DFT results

According to LAK, L12 Ir3Nb has an electronic density of states near the Fermi level (within about 0.4 eV) of 0.361 states/eV per atom. According to HISS, In substituting for Ti (next to 9 Pd and 5 Ti) in Ti3Pd5 (P4/mmm) (16.7% In) has an electronic density of states near the Fermi level (within about 0.4 eV) of 0.419 states/eV per atom. According to r2SCAN-L, O_C in tetragonal TaTiC2 (I4_1/amd) (1/16 substitution) has an electronic density of states near the Fermi level (within about 0.4 eV) of 0.281 states/eV per atom. At the r2SCAN+SOC level, hexagonal Ga3Ba2Si (P-6m2) shows an electronic density of states near the Fermi level (within about 0.4 eV) of 0.504 states/eV per atom.